Calculated properties

AMSET in r2SCAN with spin-orbit coupling predicts that LiTaN2 (R-3m) (temperature: 300, carriers: holes, doping: 19) has a Seebeck coefficient calculated with AMSET at 300 K and a hole concentration of 10¹⁹ cm⁻³ of 406 μV K⁻¹.